calcium manganese silicide (Ca3Mn4Si4) [I4/mmm] / r²SCAN / calculated density 3.54 g/cc / energy relative to competing phases 5 meV/atom / cohesive energy Ec 3.94 eV/atom / total DOS at the Fermi energy 0.18 per eV per atom
Sc2CAs [P63/mmc] / r²SCAN / volume per atom 16.3 Å3/atom
cesium chloride (CsCl3) [P4/mmm] / r²SCAN / magnetic moment 0.00 μB per atom
LiBeGeO3 [P-1] / HSE / formation enthalpy -2.16 eV/atom